We ran r2SCAN+rVV10 on Ag₂SiTe₂Se (space group Cmc2₁) and found that its crystal density is 5.74 g/cm³, its formation energy with respect to competing phases is 69 meV atom⁻¹ and its atomization energy per atom is 3.26 eV atom⁻¹.
When AlGeO₃ (space group P-31m) (temperature: 300) is calculated with Boltzmann equation in PET-MAD, on a structure that the potential relaxed and DFT didn't, the directionally averaged lattice contribution to the thermal conductivity at 300 K (MLFF + BTE) is 42.02 W/(m K), the κL along the highest-κL direction (BTE, MLIP, 300 K) is 51.30 W/(m K), the LTC in the most thermally resistive direction at 300 K from the phonon Boltzmann equation with MLIP force constants is 23.47 W/(m K), the κL,max/κL,min at 300 K (MLIP, BTE) is 2.19, the mean lattice contribution to the thermal conductivity at 300 K with all elements monoisotopic (Boltzmann equation, machine-learnt potential) is 43.49 W/(m K) and the MLIP-BTE average phonon linewidth normalized by frequency at 300 K is 0.68 %.